DFT results

intermetallic RuFe$_2$Al$_3$ (space group P4/mmm)
functional: hybrid DFT (HSE06)
net moment: 0.77 μB per atom

Zr2CrN3 (space group Immm), (010) surface, 4.5 Å film
functional: HISS
net moment: 0.53 μB per atom

Mn2GeBr6 (space group C2/m), sheet, 1 layer
functional: hybrid DFT (HSE06)
net moment: 1.11 μB per atom

CuZn$_2$P$_2$O$_8$ (space group P$\bar{1}$)
functional: DFT-PBEsol
net moment: 0.08 μB per atom

silver chromium titanium selenide (Ag$_2$Cr$_2$TiSe$_6$) (space group P$\bar{3}$1m), (10$\bar{1}$0) face, 16.3 Å film
functional: DFT-PBEsol
net moment: 0.55 μB per atom

(001) plutonium monosilicide surface (space group Pnma), 8.4 Å film
functional: GAM
net moment: 3.06 μB per atom

intermetallic Co$_2$Ni$_2$Cu, (10$\bar{1}$0) surface slab, about 8 Å thick (on the ordered crystal's own axes)
functional: DFT (r2SCAN)
net moment: 1.03 μB per atom

GdFe2B2 (space group I4/mmm), (101) surface, 13.4 Å film
functional: HSEsol
net moment: 2.24 μB per atom

(10$\bar{1}$0) intermetallic CeNiZn surface (space group P$\bar{6}$2m), 5.9 Å film
functional: DFT-PBEsol
net moment: 0.26 μB per atom

Co2CuAl3 (space group P4/mmm), (110) surface, 6.0 Å film
functional: hybrid DFT (HSE06)
remark: doubtful
net moment: 0.47 μB per atom

intermetallic TaNb$_3$Mn$_2$Ru$_6$ (space group I4mm)
functional: PBEsol+SOC
net moment: 0.72 μB per atom

(101) intermetallic V$_4$Fe$_5$Ga surface (space group P4/mmm), 8.4 Å film
functional: DFT-PBEsol
remark: doubtful
net moment: 0.33 μB per atom

barium europium titanium oxide (BaEuTi$_2$O$_5$) (space group I4mm)
functional: DFT (r2SCAN)
net moment: 0.80 μB per atom

(100) intermetallic Pt$_2$NiZn surface (space group I4/mmm), 3.9 Å film
functional: WC
net moment: 0.17 μB per atom

(110) intermetallic TaFeRhZn surface (space group F$\bar{4}$3m), 4.2 Å film
functional: DFT (r2SCAN)
net moment: 0.39 μB per atom

VNbO4 (space group Cmm2)
functional: DFT-PBEsol
net moment: 0.30 μB per atom

titanium vanadium selenide (TiV$_2$Se$_6$) (space group C2/m), nanosheet, 1 layer
functional: HSE06+D3(BJ)
remark: doubtful: the cells may be in different spin or electronic states, so their differences needn't come from the stated change
net moment: 0.29 μB per atom

(10$\bar{1}$0) CmCl$_3$ surface (space group P6$_3$/m), 19.1 Å film
functional: DFT (r2SCAN)
net moment: 1.75 μB per atom

(10$\bar{1}$0) intermetallic MnSn surface (space group P6/mmm), 12.3 Å film
functional: DFT-PBEsol
net moment: 1.10 μB per atom

CrAlSe3 (space group Cmc21)
functional: rVV10
net moment: 0.60 μB per atom

(10$\bar{1}$0) intermetallic UCuGa surface (space group P6$_3$/mmc), 15.8 Å film
functional: DFT-PBEsol
net moment: 0.82 μB per atom

intermetallic FePd$_3$Ni$_4$ (space group I4/mmm)
functional: hybrid DFT (HSE06)
net moment: 0.94 μB per atom

Li2UBr6 (space group C2/m), (110) surface, 11.4 Å film
functional: TASK
net moment: 0.22 μB per atom

sodium samarium selenide (NaSmSe$_2$) (space group R$\bar{3}$m)
functional: DFT-PBEsol
net moment: 1.25 μB per atom

barium iron rhodium phosphide (BaFeRhP$_2$) (space group I$\bar{4}$m2), (100) face, 7.7 Å film
functional: DFT-PBEsol
net moment: 0.11 μB per atom

(11$\bar{2}$0) chromium aluminum carbide surface (space group R3m), 8.4 Å film
functional: DFT (r2SCAN)
remark: doubtful
net moment: 0.74 μB per atom

cobalt nickel zinc germanide (CoNiZnGe) (space group F$\bar{4}$3m), (110) face, 8.1 Å film
functional: DFT-PBEsol
net moment: 0.00 μB per atom

(010) intermetallic CrPd$_2$Au$_6$ surface (space group C2/m), 6.0 Å film
functional: hybrid DFT (HSE06)
remark: not the ground state
net moment: 0.51 μB per atom

intermetallic Co$_8$Al (space group I4/mmm)
functional: hybrid DFT (HSE06)
net moment: 1.54 μB per atom

intermetallic Fe$_2$Pd$_3$Ni, (100) surface slab, about 12 Å thick ({112} on the underlying tetragonal axes), with Mn for the outermost Fe
functional: BLYP
net moment: 1.40 μB per atom

intermetallic Ti$_4$RhAg, (110) surface slab, about 8 Å thick, with Ir for the outermost Rh
functional: hybrid DFT (HSE06)
net moment: 0.36 μB per atom

(101) intermetallic Fe$_3$Pt$_2$ surface (space group I4/mmm), 7.9 Å film
functional: DFT (r2SCAN)
net moment: 2.08 μB per atom